DFT results

Calculations on a (110)-oriented SrNi5P2 surface (Immm) with r2SCAN yield a work function φ of 3.1 eV. Calculations on the (331) surface of Ta2NbRe (Fm-3m) with r2SCAN yield a work function φ of 4.2 eV. Calculations on a (11-26)-oriented Pr2Ir3Al surface (R-3m) with r2SCAN yield a work function φ of 3.4 eV. Calculations on a (112)-oriented PdBe3 surface (I4/mmm) with r2SCAN yield a work function φ of 5.1 eV.